Simulation summary

compound  symmetry  method  result
C10H10Cl2N2O4  P21/c  r2SCAN+rVV10  shortest H–O distance 1.00 Å; shortest H–N distance 1.02 Å; shortest C–H distance 1.08 Å; shortest C–O distance 1.24 Å; first-neighbor distance r(C–C) 1.39 Å; shortest C–Cl distance 1.73 Å
MnCaLi2I6  R3  r2SCAN+U+rVV10  shortest Li–I distance 2.90 Å; shortest Mn–I distance 2.90 Å; shortest Ca–I distance 3.08 Å